Simulation summary

VNaCl$_6$ (space group C2/c, monoclinic) / r²SCAN+rVV10 / E$_f$ -1.46 eV/atom
TiZnDy$_6$O$_{12}$ (space group Cm, monoclinic) / r²SCAN / E$_f$ -3.60 eV/atom
TaHgS$_2$ (space group P$\bar{6}$m2, hexagonal) / r²SCAN+rVV10 / E$_f$ -0.89 eV/atom
DyTbTe$_2$ (space group R$\bar{3}$m, rhombohedral) / r²SCAN / E$_f$ -1.52 eV/atom
PdMgF$_6$ (space group R$\bar{3}$, rhombohedral) / r²SCAN / E$_f$ -2.36 eV/atom
ScCuOSe (space group P4/nmm, tetragonal) / r²SCAN / E$_f$ -2.02 eV/atom
IrRe$_4$W$_3$ (space group P$\bar{6}$m2, hexagonal) / r²SCAN / E$_f$ 0.09 eV/atom
SrBeC$_2$N$_4$ (space group I4/mcm, tetragonal) / r²SCANh / E$_f$ -0.76 eV/atom
Ni$_3$Li$_2$O$_5$ (space group C2/m, monoclinic) / r²SCAN+U / E$_f$ -1.43 eV/atom
CuCl2 (space group Pbam) / r²SCAN+rVV10 / E$_f$ -0.79 eV/atom; vs observed: CuCl2 (C2/m): formation enthalpy = -220.1 kJ/mol (298 K)
NaGeS (space group P-3m1) / r²SCAN+rVV10 / E$_f$ -0.70 eV/atom
MnAs$_2$ (space group I2$_1$2$_1$2$_1$, orthorhombic) / r²SCAN / E$_f$ -0.15 eV/atom
CaF$_2$ (space group Fm$\bar{3}$m, cubic) / r²SCAN / E$_f$ -4.25 eV/atom; vs observed: formation enthalpy = -1219.6 kJ/mol
SnO (space group P213) / r²SCAN / E$_f$ -1.25 eV/atom; vs observed: SnO (P4/nmm): formation enthalpy = -286 kJ/mol (298 K)
GaGeAsSe (space group R3m) / r²SCAN+rVV10 / E$_f$ -0.28 eV/atom
Ni$_4$LiO$_5$ (space group C2/m, monoclinic) / r²SCAN+U / E$_f$ -1.32 eV/atom
Ba7Bi8O24 (space group I-4) / r²SCAN / E$_f$ -1.87 eV/atom
CuAu-I AlInAs$_2$ / HSE / E$_f$ -0.47 eV/atom
GaIn$_3$Cu$_2$ (space group P$\bar{4}$m2, tetragonal) / GGA-PBEsol / E$_f$ -0.02 eV/atom
Mn$_3$Ta$_2$Ge (space group P6$_3$/mmc, hexagonal) / r²SCAN / E$_f$ -0.22 eV/atom
Cu$_2$La$_2$O$_5$ (space group Pbam, orthorhombic) / r²SCAN+U / E$_f$ -2.45 eV/atom
Mn$_3$CoN$_4$ (space group I4/mmm, tetragonal) / r²SCAN / E$_f$ -0.39 eV/atom
CrO$_2$ (space group Pbca, orthorhombic) / r²SCAN+U / E$_f$ -2.01 eV/atom; vs observed: CrO2 (TiO2 type): formation enthalpy = -598 kJ/mol, or -2.07 eV/atom
Al$_3$Cs$_3$OSe$_4$S (space group P2$_1$/c, monoclinic) / r²SCAN / E$_f$ -1.61 eV/atom
W$_3$NbC$_3$N (space group Pmm2, orthorhombic) / r²SCAN / E$_f$ -0.43 eV/atom
VBO$_4$ (space group I$\bar{4}$, tetragonal) / GGA-PBEsol / E$_f$ -2.39 eV/atom
AlNb$_6$Ta (space group I4/mmm, tetragonal) / r²SCAN / E$_f$ -0.09 eV/atom
W$_2$KSbO$_8$ (space group P1, triclinic) / r²SCAN+rVV10 / E$_f$ -2.16 eV/atom
AlGaAu$_2$S$_4$ (space group P2/m, monoclinic) / r²SCANh / E$_f$ -0.70 eV/atom
NaLiGa2Te4 (space group I-4) / r²SCAN+rVV10 / E$_f$ -0.68 eV/atom
TiGe$_2$ (space group Cmcm, orthorhombic) / r²SCAN / E$_f$ -0.41 eV/atom
SnCoY (space group Pnma, orthorhombic) / r²SCAN / E$_f$ -0.50 eV/atom